The reaction Ru(tmm)(CO)3 → Ru(tmm)(CO)2* + CO (Ru(tmm)(CO)3 = tricarbonyl(trimethylenemethane)ruthenium) at a full inhibitor layer of acetic acid (bound by AcOH + OH* → C2H3O2* + H2O; 4.1 per nm²), less one molecule per cell, on a-MoO3 surface (4.1 OH nm⁻²) representing the native oxide of molybdenum (1.46 nm² cell) was studied in optB88-vdW//r²SCAN+rVV10 (remark: not checked against measurements; a structure isn't fully relaxed; one patch of a glass that a learned potential made; the reference layer relaxed to a lower form; the separated products may be too high), where its reaction energy (from the separated reactants to the separated products) equals 0.54 eV.
The etch step (*Ge)(*Si)(*SiH)SiH + H(g) → (*Si)(*SiH)SiH2 + *Ge• (H• breaking the Si-Ge back bond, from the Si side; Ge in place of one of the site's Si neighbours) on Si(100)-(2×1), with one H on each dimer atom (1.18 nm² cell) was studied in HSE06-D3(BJ)//r²SCAN+rVV10 with a ωB97M-V cluster correction (remark: not checked against measurements), where its reaction energy (from the separated reactants to the product) equals -1.14 eV.